Computed values

PET-OMAD-S (machine-learned potential) predicts that Ta substituting for Nb (site 1 of 3) in Nb3V2CN4 (P3m1) (1 in 12) has a substitutional energy of -0.06 eV. r2SCAN gives KN₃ (R3̄m) a computed band gap of 4.71 eV. vdW-DF-C09 predicts that La substituting for Mo in MoIr3 (P63/mmc) (1 in 6) (remark: doubtful: it includes the strain energy of another functional's geometry) has a substitutional energy of 1.80 eV. r2SCAN predicts that Zr substituting for In in InNbO4 (P2/c) (1 in 4) has a lattice parameter a of 4.885 Å, a b-axis lattice constant of 5.769 Å, a unit-cell parameter c of 5.166 Å, a mean distance between the dopant and its 6 nearest neighbours of 2.123 Å and a volumetric strain based on volume per atom of 0.273 %. PET-OMat-S (machine-learned potential) gives La2PdNiCu (P21/m) a VRH shear modulus G of 13.68 GPa, a Hill-averaged Young's modulus of 37.91 GPa, a Poisson's ratio from the Hill-averaged bulk and shear moduli of 0.385, a polycrystalline longitudinal elastic wave velocity v_l of 3.084 km s⁻¹, a v_t (polycrystal) of 1.333 km s⁻¹ and an elastic Debye temperature θ_D of 160.4 K. vdW-DF3-opt2 gives V_Ge⁰ (site 3 of 7) in SnGe₁₃ (Imm2) (28-atom cell, Sn-rich) (remark: doubtful: it includes the strain energy of another functional's geometry) an E_form of 1.37 eV. r2SCAN+SOC gives Zr₄AgZn (P4/mmm) a computed band gap of 0.00 eV. optB88-vdW predicts that the (112̄0) facet of La₃N₂S (P3̄m1) (5.7 Å film) has a vacuum work function of 2.43 eV. GAM predicts that a two-dimensional crystal of InGaSe₃ (P2₁/m) (4 layers) has a hole effective mass (harmonic mean over directions) of 0.460 mₑ. HSE06 gives Zn substituting for In in Ba3Pd7In2 (C2/m) (1 in 6) an average DOS within approximately ±0.4 eV of the Fermi level of 0.338 states/eV per atom. MACE-MPA-0+D3(BJ) (machine-learned potential) predicts that Sb_Se in tetragonal Cu₂CdGeSe₄ (1 in 16) has a substitutional energy of 1.26 eV. r2SCAN-L gives LiPtPd₂ (Cmmm) an average DOS within approximately ±0.4 eV of the Fermi level of 0.774 states/eV per atom. LDA predicts that Cs₂TiClBr₅ (I4mm) has a computed band gap of 1.49 eV. HSE06 gives Sc substituting for Sr in Sr2SnO4 (P42/ncm) (1 in 8) (remark: doubtful: it includes the strain energy of another functional's geometry) a substitutional energy of 0.58 eV. r2SCAN-L predicts that Rb₂MgCdF₆ (Fm3̄m) has a computed max. energy gap near E_F of 5.489 eV and a computed E_LUMO − E_HOMO of 5.489 eV. HSE06 predicts that Sr₄Mg₃ (I4/mmm) (remark: doubtful: it includes the strain energy of another functional's geometry) has a formation energy from the elements of -0.01 eV per atom. rev-vdW-DF2 gives a neutral Mg-on-Ru antisite in Mg3Ru3Ga2B (P-62m) (27-atom cell) an average DOS within approximately ±0.4 eV of the Fermi level of 0.382 states/eV per atom. AM05 predicts that V substituting for Mn in Mn3Al9Si (P63/mmc) (1 in 6) (remark: doubtful: it includes the strain energy of another functional's geometry) has a substitutional energy of 0.40 eV. HISS gives the (100) facet of YAgS₂ (P2/m) (6.5 Å film) a computed band gap of 3.45 eV. PET-OMat-S (machine-learned potential) gives Co₃Cu₄Al (P3m1) a B_0 of 150 GPa. PBEsol gives As_Ga in MnGaGe (P4/nmm) (1 in 8) an average DOS within approximately ±0.4 eV of the Fermi level of 0.609 states/eV per atom, a spin polarization near the Fermi level of -45.15 %, a total spin magnetic moment of the cell of 10.56 μB and a maximum atom-resolved spin moment of 1.634 μB. r2SCAN gives a vanadium atom occupying a Sc lattice site (next to 2 C and 1 N) in Sc₄CNSe₂ (P2/m) (1 in 16) an average DOS within approximately ±0.4 eV of the Fermi level of 0.261 states/eV per atom, a spin polarization near the Fermi level of -9.06 %, a total spin magnetic moment of the cell of 1.901 μB and a maximum atom-resolved spin moment of 1.859 μB. r2SCAN gives Na substituting for Eu in EuHBr (P4/nmm) (12.5% Na) a total spin magnetic moment of the cell of 48 μB and a maximum atom-resolved spin moment of 6.727 μB. HSE06+D3 gives Sb₆SSe₃Te₅ (Cm) a lattice parameter a of 20.29 Å, a b-axis lattice constant of 4.137 Å, a unit-cell parameter c of 13.89 Å, a crystallographic density D_x of 6.039 g/cm3, a mean nearest-neighbor separation of 2.794 Å and a ∠(a, c) of the conventional cell of 129.4 degrees.